cubic perovskite strontium chromite; DFT-r2SCAN; ΔEf -2.68 eV per atom
tetragonal U2KS2F4 (I4/mmm); DFT-r2SCAN; ΔEf -3.13 eV per atom
triclinic Nd15Bi2O64As15 (P1); DFT-r2SCAN; ΔEf -2.45 eV per atom
rhombohedral Be8Hf3Na4 (R-3m); r2SCAN+rVV10; ΔEf 0.01 eV per atom